[HSE06] ceria (CeO2), rhenium-for-cerium substitution (remark: this charge state isn't settled): shortest Re–O bond length, q = -1 = 1.93 Å, distance of the Re atom from the lattice site, charge -1 = 0.20 Å